Simulation summary

| compound | symmetry | case | method | remark | result |
|---|---|---|---|---|---|
| Zn<sub>2</sub>SnO<sub>4</sub> (P<sub>4122</sub>) doped with 1.5×10^21 cm^-3 F on O sites (3.12% substitution) | - | neutral dopants in a periodic cell, adjacent to 3 Zn and 1 Sn, pure-host r2SCAN lattice, point group 1 at the site, spin-orbit coupling excluded | LAK on r2SCAN geometries | the same calculation in HSE06 missed its lab check; another form is close in energy, and other methods may prefer it | Fermi energy E<sub>F</sub> above the valence-band maximum (VBM) 3.534 eV; blue shift of the absorption edge 1.266 eV; electron effective mass from the plasma frequency 0.473 m0; intraband plasma frequency 2.12 eV |
| Nb(N(CH<sub>3</sub>)<sub>2</sub>)4(SiH<sub>3</sub>) + SiH<sub>3</sub>N(CH<sub>3</sub>)<sub>2</sub> product channel of the gas-phase Nb(N(CH<sub>3</sub>)<sub>2</sub>)5 + Si<sub>2</sub>H<sub>6</sub> reaction | - | - | ωB97X-D3(BJ) | - | newly formed Nb–Si bond distance in product 1 2.62 Å; Mayer bond order of the first product's new niobium–silicon bond 0.95; Hirshfeld charge of Nb in the first product 0.73 e; d(Si–N) of the new bond in the second product 1.72 Å; Si–N Mayer bond order in the second product (new bond) 1.11; partial atomic charge of silicon in the second product (Hirshfeld method) 0.34 e |
| hydroxyl-covered wurtzite-type ZnO(0001) bearing 5.6 bridge-bonded OH groups per square nanometer | - | Si atom (in Cl5Si2; bonded to 3 Cl and Si) of reacted Si2Cl6 (split into Cl5Si2 (on O) and Cl (on Zn)), adsorbed at a surface density of 0.92 × 10¹⁴ per cm² | PBEsol ΔSCF on r2SCAN+rVV10 geometries | its lab check passed, but had no case like this; the slab has an unscreened polarization field; the slab's own field lowers the top's lines by roughly 0.2 eV against the substrate's; other products may be lower | Si 2p3/2 BE (vs. E<sub>vac</sub> of the adsorbate-free surface, one-point calibration to experiment) 106.34 eV |
| top-layer SnSSe (Se-Sn-S from the bottom) over bottom-layer GaSe, AbbA BcA stacking | - | site order bottom to top, uppercase = anion, coherently strained layers | HSE06-D3(BJ) on r2SCAN+rVV10 geometries | not checked against measurements | electrostatic potential of the top vacuum region relative to the bottom one -355.9 mV |
| isolated neutral Tc–Re atom pair | - | ΔE = E<sub>pair</sub> − ΣE_atom, lowest electronic state identified | scalar-relativistic r2SCAN | not checked against measurements; r2SCAN's free Tc atom has a configuration that isn't the lowest in CCSD(T); lacks spin-orbit coupling, which matters here | interaction energy at a separation of 1.8 Å -1.795 eV; interaction energy at a separation of 2 Å -2.986 eV |
| ZrSi<sub>2</sub> | Cmcm | rearranged defect that replaces one Zr with B | RPBE | not checked against measurements | formation energy relative to the most stable B site in the extreme Zr-rich limit, where a native defect has zero formation energy 4.31 eV; formation energy relative to the most stable B site in the extreme Si-rich limit, where a native defect has zero formation energy 0.00 eV; relative formation energy of B (most stable site = 0) at chemical potentials midway between the two limits 2.09 eV |
| e⁻ + V(tBu)Cl<sub>3</sub> → VCl<sub>3</sub> + tBu⁺ + 2 e⁻ (gas-phase DI) | - | - | PBE0-D3(BJ)//ωB97X-D3(BJ) | not checked against measurements | thermodynamic threshold energy at 0 K 8.30 eV |
| AlN in the flat-layer P6_3/mmc-type hexagonal structure (planarity imposed), with Ca on 8.33% and Zr on 8.33% of cation sites | - | epitaxial constraint: wurtzite-phase (0001), biaxial strain +1%, single quasirandom configuration, Al<sub>40</sub>Ca<sub>4</sub>Zr<sub>4</sub>N<sub>48</sub> | r2SCAN+rVV10 | - | Q<sub>Bader</sub>(Al), mean 2.51 e; Q<sub>Bader</sub>(Ca), mean 1.36 e; Q<sub>Bader</sub>(Zr), mean 2.31 e; Q<sub>Bader</sub>(N), mean -2.40 e |
| wurtzite AlN | P63mc | Os on Al's site, net spin 1 μB at charge 0 and 2 μB at charge -1 | r2SCAN + one-dimensional multiphonon theory with HSE06 coupling | such values missed their lab check badly, and real capture can be far faster | electron capture cross-section σ<sub>n</sub> at 300 K via direct multiphonon emission, defect charge q = 0 before capture 1.9e-19 cm² |
| fluorinated α-Al<sub>2</sub>O<sub>3</sub>(0001) with 10.2 F/nm² | - | top Al atom (originally bonded to 3 F and 3 O) carrying 2 CH3 (the surface has 2 F fewer), for a reconstructed variant of the surface, lateral cell area 1.37 nm² | r2SCAN+rVV10 | a state may be metastable; the surface has many rebuilt forms, and lower ones may exist | distance the Al atom is displaced outwards 0.57 Å |
| gaseous Ru(allyl)2 | - | name: bis(allyl)ruthenium | binary-encounter-Bethe (BEB) theory on G0W0 levels//ωB97X-D3(BJ) | not checked against measurements; a ground state's spin is unsure | peak total electron-impact ionisation cross-section 25.0 Å²; E(σ<sub>max</sub>) for electron-impact ionization 69 eV |
| AlGaSb<sub>2</sub> | P-4m2 | N interstitial, atomically ordered alloy | r2SCAN+rVV10 with HSE06 band edges | a lower state may be missing | zero-phonon line (ZPL) for hole capture at q = -1 0.63 eV; Franck–Condon shift for hole capture at charge -1 0.22 eV; classical hole capture barrier (q = -1) 0.20 eV |
| the reaction NH3* → NH2* + H* on Mo(321) precovered with 6.3 I per nm² | - | 1.11 nm² cell | optB88-vdW//rev-vdW-DF2 | the same calculation in rev-vdW-DF2 missed its lab check on clean surfaces' barriers; the barrier may be too high, as the path starts above the reactants' lowest state; the layer rearranges into a higher form than its reference, and a lower one may exist | activation barrier relative to the adsorbed reactant 1.21 eV; reverse barrier referenced to the products adsorbed separately 1.85 eV; coverage-induced shift of the transition-state energy from its clean-surface value, both relative to the gas phase 0.68 eV |
| hydroxylated (001) face of anatase-phase TiO<sub>2</sub> bearing 4.7 terminal OH groups per square nanometer | - | C atom (bonded to H, C and N; 1.2 Å above the adsorbate-free surface's top heavy atom) of intact adsorbed imidazole, adsorbed at a surface density of 0.78 × 10¹⁴ per cm² | PBEsol ΔSCF on r2SCAN+rVV10 geometries | the real surface's full reconstruction is left out | C 1s BE (vs. E<sub>vac</sub> of the adsorbate-free surface, one-point calibration to experiment) 291.13 eV |
| a-InGaZnO<sub>4</sub> (cooling rate 270 K/ps) | - | O atom (neighbours In at 2.05 Å (which has 5 O), In at 2.08 Å (6 O), In at 2.12 Å (6 O); 3.73 Å from the defect) at an O vacancy (charge 0; the missing O was bonded to 2 In and 1 Ga; nearest metals Ga at 1.1 Å, In at 2.0 Å, In at 3.0 Å, Zn at 3.2 Å and In at 3.6 Å) | r2SCAN with a full core hole | such values missed their lab check; a learned potential made the glass; includes a lasting rearrangement of the glass | shift in the O K-edge absorption threshold with respect to the same atom without the defect -0.96 eV; shift of the intensity-weighted mean energy of the O K-edge absorption vs. the same atom with the defect absent 0.00 eV |
| Cu | Fm-3m | ordered substitutional alloy with Zr occupying 1/16 of the Cu sites, neutral Cu15Zr cell of symmetry Fmmm | RPBE | - | mean a-axis lattice parameter in terms of the host cell 3.745 Å |